Computed values

| formula | case | functional | remark | result |
|---|---|---|---|---|
| substitutional Re on the Ta site in amorphous Ta$_{50}$Si$_{20}$N$_{30}$ | avg. over sites | r²SCAN | a learned potential made the glass | Re Bader charge -0.11 e; Bader volume of Re 18.1 Å3; magnetic moment per Re atom 0 μ_B; d$_{min}$(Re–X), X = any neighbouring atom 2.10 angstrom |
| reaction Ru(cymene)(tmm)* → Ru(cymene)* + tmm* on Ru(0001) precovered with 5.0 H per nm² | 1.59 nm² cell, cymene: p-cymene, tmm: trimethylenemethane | harmonic transition-state theory on r2SCAN+rVV10//rev-vdW-DF2 | the same calculation in rev-vdW-DF2 missed its lab check on clean surfaces' barriers; the search may have missed a lower arrangement of the layer; DFT didn't follow the whole path; may be too fast, as any rise to the separated fragments isn't counted | log10 of the forward rate coefficient in s⁻¹ at 200 °C 3.5; log10 of the forward rate coefficient in s⁻¹ at 300 °C 5.2; log10 of the forward rate coefficient in s⁻¹ at 400 °C 6.4 |
| a-GaZnO (Ga:Zn = 5:1) | Ga atom (bonded to 5 O; 3.23 Å from the defect) at an O vacancy with one H 2.2 Å away (charge -1; as H on metal; the missing O was bonded to 2 Ga and 1 Zn; the metals nearest to the vacant site are Ga at 1.4 Å, Ga at 1.6 Å, Zn at 2.4 Å, Ga at 2.7 Å and Zn at 3.1 Å) | HSE06 on r2SCAN geometries | such values missed their lab check; a learned potential made the glass; metals trap two of the electrons | ⁷¹Ga C_Q 14.4 MHz |
| fcc Cu Σ5 (210)[001] symmetric tilt GB with H on an interstitial site | GB coverage: 1 H/(0.14 nm²), loading: tension along the GB normal, T: 0 K, lateral lattice: fixed, bicrystal: 30 sites, min. width: 3.6 Å, GB spacing: 12 Å | RPBE | not checked against measurements | ideal tensile strength change Δσ$_{max}$/σ$_{max}$(clean GB) -23.5 % |